Simulation summary

Calculations on the (0001) surface of K2Y2Se3 (R-3m) with r2SCAN+rVV10 yield a vacuum work function of 2.96 eV.
Calculations on Tl2Ge2O5 (C2) (carriers: electrons) with HSE06 hybrid DFT yield a minimum vertical separation between the two lowest conduction bands near the CBM (HSE06, up to 5 eV) of 0.87 eV.
Calculations on Cu3O2(O2) (P-1) with r2SCAN+U+rVV10 yield a largest site-resolved magnetic moment of 0.64 Bohr magnetons, a magnetization of 0.00 T and an E(lowest non-FM order) − E(FM) of -49.4 meV per magnetic atom.
Calculations on ZrCu$_2$Si$_2$ (No. 129) with r2SCAN meta-GGA yield a density ρ of 6.36 g/cm3, an energy above the lowest-energy combination of other phases of 85 meV atom⁻¹, a cohesive energy E$_c$ of 4.98 eV atom⁻¹ and a N(E$_F$) of 0.14 per eV per atom.
With r2SCAN+rVV10, we obtain for AcSc$_{14}$Te$_{15}$ (No. 193) a net spin moment of 0.00 μ_B/atom.
With r2SCAN meta-GGA, we obtain for GdV$_3$O$_6$ (No. 12) an E$_f$ of -2.90 eV atom⁻¹.
With r2SCAN meta-GGA, we obtain for a neutral N monovacancy (V$_\text{N}$) in MnTaN (No. 129) a change in total cell magnetization due to one vacancy of 1.39 Bohr magnetons.
Calculations on Bi$_2$GeO$_5$ (No. 36) with r2SCAN meta-GGA yield a bulk modulus of 67 GPa.
Calculations on MgB$_2$S$_4$ (No. 84) with r2SCAN+rVV10 yield an atomic volume of 22.9 Å³ per atom.
Calculations on a TaIr$_4$Ge(010) slab (No. 21) with r2SCAN meta-GGA yield a γ$_{surf}$ of 0.73 J m-2.
Calculations on Li$_2$BiTaO$_6$ (No. 13) with HSE06 hybrid DFT yield a calculated direct gap E$_g$^dir of 3.18 eV and a calculated band gap with SOC of 3.22 eV.
With r2SCAN meta-GGA, we obtain for BaCrO3 (Pnma) a bulk modulus of 78 GPa.
With r2SCAN meta-GGA, we obtain for Ti$_8$Ga$_2$C$_4$Bi$_3$ (No. 160) (remark: the magnetic order is undecided) a largest site-resolved magnetic moment of 0.14 Bohr magnetons, a magnetization of 0.03 T and an absolute DOS spin polarization at E$_F$ of 25 %.
Calculations on Ba$_8$Bi$_8$HCl$_{39}$ (No. 3) with HSEsol yield a net spin moment of 0.00 μ_B/atom.
With HSE06 hybrid DFT, we obtain for Ga$_{13}$As$_5$O$_{32}$ (No. 2) a calculated VBM–CBM gap of 3.40 eV.
With HSE06 hybrid DFT, we obtain for BaSr3Te2Se2 (R-3m) a calculated VBM–CBM gap of 2.41 eV.
With HSE06 hybrid DFT, we obtain for WO2 (I4/m) a calculated direct gap E$_g$^dir of 1.72 eV.
With the study of adsorption in HSE06 (starting from r2SCAN's structures), we obtain for a Ba$_4$CrGeS$_8$(010) slab (No. 26) (slab: large) an adsorption energy E$_{ads}$ of H at the HSE06 level of 0.28 eV.
With r2SCAN+rVV10, we obtain for Ca$_2$BiI (No. 194) an atomic volume of 35.2 Å³ per atom.
With the study of adsorption in HSE06 (starting from r2SCAN's structures), we obtain for an Ag$_2$HfTeO$_6$(0001) slab (No. 163) a ΔE$_{ads}$(H$_2$O) at the HSE06 level of -0.46 eV, a ΔE$_{ads}$(NH$_3$) at the HSE06 level of -0.62 eV and an adsorption energy of H$_2$O relative to that of NH$_3$ at the HSE06 level of 0.16 eV.
With HSE06 hybrid DFT, we obtain for CdInAlGeP$_4$ (No. 7) a net spin moment of 0.00 μ_B/atom.
With r2SCAN meta-GGA, we obtain for KHf3N4 (P63mc) (no spin) a bulk modulus of 161 GPa.
With r2SCAN0, we obtain for Sr$_{16}$HgZr$_7$O$_{32}$ (No. 2) (remark: the magnetic order is undecided) a largest site-resolved magnetic moment of 0.49 Bohr magnetons and a magnetization of 0.03 T.
With r2SCAN+U, we obtain for NaMn$_2$FeO$_6$ (No. 62) a density ρ of 4.67 g/cm3 and an energy above the lowest-energy combination of other phases of 1 meV atom⁻¹.
Calculations on NaMnFeO$_4$ (No. 59) with r2SCAN meta-GGA yield an E$_f$ of -1.89 eV atom⁻¹.
With r2SCAN meta-GGA, we obtain for Ca1 Pa1 Sb2(110) surface (P4/mmm, no. 123) a vacuum work function of 3.93 eV.
With r2SCAN meta-GGA, we obtain for ZrNi$_4$Ag (No. 216) (remark: the magnetic order is undecided) a net spin moment of 0.00 μ_B/atom.
Calculations on dolomite-type SrSn(BO$_3$)$_2$ with HSE06 hybrid DFT yield a calculated VBM–CBM gap of 5.85 eV.
Calculations on Co$_8$OsO$_4$(SO$_4$)$_7$ (No. 1) with r2SCAN+U yield an atomic volume of 11.3 Å³ per atom.
With r2SCAN meta-GGA, we obtain for Ti$_2$Hg$_2$N (No. 164) a density ρ of 10.77 g/cm3, an energy above the lowest-energy combination of other phases of 30 meV atom⁻¹, a cohesive energy E$_c$ of 3.90 eV atom⁻¹ and a N(E$_F$) of 0.47 per eV per atom.
With the study of adsorption in HSE06+D4 (starting from r2SCAN's structures), we obtain for the (110) surface of Au2CuAl (Fm-3m) a HSE06-D4 adsorption energy of COOH of -0.98 eV, a HSE06-D4 adsorption energy of HCOO of -1.95 eV and an adsorption energy of COOH relative to that of HCOO at the HSE06-D4 level of 0.98 eV.
Calculations on Al13SbP10S3 (P3) with r2SCAN+rVV10 yield an atomic volume of 21.3 Å³ per atom.